Computed values

Within r²SCAN, double perovskite barium lutetium tantalate is found to have an electronic contribution to the dielectric constant from r2SCAN of 4.35. Within r²SCAN, ordered inverse spinel magnesium orthotitanate is found to have an electronic contribution to the dielectric constant from r2SCAN of 3.79.